crystal	symmetry	method	result
GdIrPt	P4122	r²SCAN	magnetic moment per atom 2.39 μB per atom
CsRbBr2	R-3m	HSE	computed Eg (direct) 5.53 eV